Computed values

When free-standing TiO2 in the rutile structure (P42/mnm, (110) slab, thickness = 6 cation layers) (1 Ca_Ti and 1 V_O in a bare 2×1 cell of 38 Å², dopants in the first subsurface cation layer) is calculated with PBEsol on r2SCAN+rVV10 geometries (remark: the same calculation in r2SCAN+rVV10 missed its lab check; includes a move of the O vacancy to the surface), the segregation energy of Ca from the film's middle, negative if favorable is -0.041 eV per Ca.

We ran r2SCAN on r2SCAN+rVV10 geometries on a free-standing (001) film of 6 cation layers cut from polar orthorhombic (Pca21) Hf0.5Zr0.5O2 (polar axis c, Hf and Zr in alternate planes, 1×2 cell, with 2 × (OH⁻ added on the positive face and H⁺ added on the negative face), doped with 1 Ca for Hf and 1 O vacancy per 53 Å² cell, dopants in the outermost cation layer at the polarization's negative face) (remark: the same calculation in r2SCAN+rVV10 missed its lab check; includes a rearrangement of a face with the dopants in the middle) and found that its segregation energy of Ca from the film's middle, negative if favorable is -0.941 eV per Ca.

We ran LDA on r2SCAN+rVV10 geometries on a free-standing (001) film of 6 cation layers cut from monoclinic (P21/c) ZrO2 (2×1 cell, bare, doped with 1 Ca for Zr and 1 O vacancy per 54 Å² cell, dopants in the outermost cation layer) (remark: the same calculation in r2SCAN+rVV10 missed its lab check; the doped film is only metastable with the dopants in the middle) and found that its segregation energy of Ca from the film's middle, negative if favorable is -1.792 eV per Ca.